First-principles data

chlorine at the (10-11)[1-210] symmetric tilt grain boundary in hcp ruthenium (one solute per 0.66 nm² of boundary area) was studied in r2SCAN (remark: not checked against measurements), where its energy change on moving the solute from a substitutional site in bulk Ru to its most stable site on either fracture surface equals -6.55 eV.

one V atom on freestanding single-layer h-BN with an isolated B monovacancy was studied in RPBE on r2SCAN+rVV10 geometries (remark: the same calculation in r2SCAN+rVV10 missed its lab check), where its maximum binding energy over all sites, relative to the free atom (positive = bound) equals 10.01 eV, its saddle-point energy for permeation relative to the free atom equals -8.76 eV, its energy relative to an adatom on the pristine sheet at its deepest site equals -9.73 eV and its transition-state energy of through-layer migration, adatom on the pristine layer as reference equals -8.48 eV.

Within HSE06-D3(BJ)//r2SCAN+rVV10, the etch step (*Si)SiF3 + HCl(g) → *SiH + SiClF3(g) (HCl breaking the last Si-Si back bond; once the site has reacted with 2 F2) on Si(111) surface with each topmost Si atom bonded to one F atom (1.15 nm² slab model) (remark: not checked against measurements; an adsorbed atom starts beneath the surface; may include the relief of strain in an etched pit; other bonds change too) is found to have an adsorbed product complex energy with respect to the isolated reactants of -1.12 eV.

Within transition-state theory on r2SCAN+rVV10, the reaction O-AlMe(OiPr)* + NH3 → O-Al(NH2)(OiPr)* + CH4 (co-reactant's ligand exchange; following O-H* + AlMe2(OiPr) → O-AlMe(OiPr)* + CH4; the grafted Al is bonded to one O and one OH of the surface) on hydroxylated α-cristobalite SiO2(101) with 4.9 single silanols per nm² (lateral cell area of 1.63 nm²) (remark: this method missed its lab check on barriers) is found to have a log rate (base 10, s⁻¹ per free site) with the gas at 1 Torr as the initial state, at 100 °C of -6.8, a log rate (base 10, s⁻¹ per free site) with the gas at 1 Torr as the initial state, at 200 °C of -4.8, a log rate (base 10, s⁻¹ per free site) with the gas at 1 Torr as the initial state, at 300 °C of -3.5, a log rate (base 10, s⁻¹ per free site) with the gas at 1 Torr as the initial state, at 400 °C of -2.6, a log10 of the surface reaction rate constant in s⁻¹, starting from the adsorbed state, at 100 °C of -6.6 and a log10 of the surface reaction rate constant in s⁻¹, starting from the adsorbed state, at 200 °C of -2.5.

the gas-phase reaction HfMe4 + H2S → HfMe3(SH) + CH4 was studied in CCSD(T)//PBE0-D3(BJ) (remark: not checked against measurements; a structure keeps a stray imaginary mode), where its ΔH_298K for the reaction equals -143.3 kJ mol⁻¹.

An O atom (bonded to 3 In and 1 Zn; 3.43 Å from the defect) at interstitial H (charge -1; as a hydroxyl; nearest metals Zn at 2.5 Å, Ga at 2.7 Å, Ga at 2.8 Å, Zn at 2.8 Å and In at 2.9 Å) in InGaZnO4 quenched into the amorphous state at 3 K ps⁻¹ was studied in HSE06 on r2SCAN geometries (remark: such values missed their lab check; a learned potential made the glass; metals trap two of the electrons, and in HSE06 such forms are almost never as stable as charge +1), where its ¹⁷O quadrupolar coupling constant C_Q equals 1.30 MHz.

Within RPBE + defect scattering theory, Cl_i in AlPt (P2_13, No. 198) (remark: not checked against measurements; only the initial slope, as a whole at.% may add far less; a host atom left its site as it relaxed) is found to have a residual resistivity per atomic percent in the dilute limit of 128 μΩ cm per at.%.

An In atom (neighbours O at 2.06, 2.15, 2.18 and 2.32 Å; H at 1.81 Å; nearest metal Zn at 3.10 Å; 1.81 Å from the defect) at an O vacancy holding one H (charge -1; as H on metal; the missing O was bonded to 3 In; nearest metals In at 1.9 Å, In at 2.2 Å, In at 2.4 Å, In at 2.5 Å and Ga at 3.6 Å) in amorphous phase of In-Ga-Zn-O with 5:1:6 cation stoichiometry was studied in LAK on r2SCAN geometries (remark: such values missed their lab check, which had only other elements; a learned potential made the glass; it may ionize in a larger cell; metals trap two of the electrons, and in HSE06 such forms are almost never as stable as charge +1; includes a lasting rearrangement of the glass), where its C_Q(¹¹⁵In) equals -187 MHz and its EFG tensor asymmetry equals 0.89.

Within rev-vdW-DF2//r2SCAN+rVV10, the reaction Hf* + NbCl5(g) → [1 Nb in Hf's place, with 1 Cl adsorbed]* + HfCl4(g) at a top Hf atom (originally bonded to 5 O) on clean amorphous HfO2 surface (A = 1.19 nm² per surface cell) (remark: not checked against measurements; one patch of a glass that a learned potential made) is found to have a reaction energy ΔE of the surface conversion of -1.13 eV.

electron attachment to an isolated C2H5F molecule with dissociation into neutral CH2F and the CH3⁻ anion (parent molecule: fluoroethane) was studied in r2SCAN-D4//ωB97X-D3(BJ) (remark: not checked against measurements), where its thermodynamic threshold energy at 0 K equals 3.71 eV.

Within HSE06, Li_Ga in monoclinic Ga2O3 (most favourable atomic arrangement for each defect charge) (remark: the supercell may bias an open shell's anisotropy; not checked against measurements) is found to have a change in defect formation energy at -1.5% volumetric strain under hydrostatic deformation, charge state 0 of 43 meV, a change in defect formation energy at +1.5% volumetric strain under hydrostatic deformation, charge state 0 of -51 meV, a change in defect formation energy at -2% biaxial strain in the (001) plane for charge state 0 of 98 meV, a change in defect formation energy at +2% biaxial strain in the (001) plane for charge state 0 of -176 meV, a strain-induced shift in formation energy for charge state q = 0, uniaxial stress along [100], ε = -1% of 40 meV and a strain-induced shift in formation energy for charge state q = 0, uniaxial stress along [100], ε = +1% of -42 meV.

Within binary-encounter-Bethe (BEB) theory on Hartree-Fock orbitals with an ωB97M-V threshold, gaseous InCl2(OSiH3) (name: dichloro(siloxo)indium) (remark: not checked against measurements) is found to have an ionization rate constant Kiz for Maxwellian electrons at Te = 2 eV of 2.2e-16 m³/s, an ionization rate constant Kiz for Maxwellian electrons at Te = 3 eV of 2.3e-15 m³/s, an ionization rate constant Kiz for Maxwellian electrons at Te = 5 eV of 1.7e-14 m³/s and an ionization rate constant Kiz for Maxwellian electrons at Te = 10 eV of 9.6e-14 m³/s.

An In atom (with a share of the trapped electrons; neighbours O at 2.15, 2.21, 2.27 and 2.28 Å; nearest metal In at 2.80 Å; 1.74 Å from the defect) at an O vacancy (charge 0; the missing O was bonded to 3 In; nearest metals In at 1.7 Å, In at 2.0 Å, In at 2.6 Å, Zn at 3.3 Å and In at 3.6 Å) in amorphous phase of In-Ga-Zn-O with 3:1:1 cation stoichiometry was studied in HSE06 on r2SCAN geometries (remark: such values missed their lab check, which had only other elements; a learned potential made the glass), where its C_Q(¹¹⁵In) equals -196 MHz and its EFG tensor asymmetry equals 0.45.

Within rev-vdW-DF2, SiHOCH(CH2N(CH3)2)(CH3) adsorbed on Ni/Si-terminated NiSi(111) (remark: the surface itself rearranges) is found to have a C–O bond length in the adsorbate of 1.45 Å, an O–Si bond length in the adsorbate of 1.91 Å and a Si–H bond length in the adsorbate of 1.51 Å.

Within a collision-limit estimate on ωB97M(2)//PBE0-D3(BJ), the gas-phase reaction LaCp2(NHtBu) → LaCp2 + NHtBu (remark: not checked against measurements) is found to have a log10 of the upper limit to the high-pressure-limit rate constant (s⁻¹) at 200 °C of -21.9, a log10 of the upper limit to the high-pressure-limit rate constant (s⁻¹) at 300 °C of -14.7 and a log10 of the upper limit to the high-pressure-limit rate constant (s⁻¹) at 400 °C of -9.6.

Within r2SCAN ΔSCF on HSE06 geometries, a Hf atom (bonded to 8 O at 2.04 to 2.57 Å; 3.4 Å into the amorphous HfO2 from the interface) in a stack of amorphous HfO2/amorphous InGa3Zn2O8 heterostructure (remark: atoms' shifts narrowly missed their lab check; one small model of the interface; the frozen core made Hf's shifts 21% too large in test molecules) is found to have a Hf 4f binding energy shift relative to the average inside the amorphous HfO2 of 0.14 eV.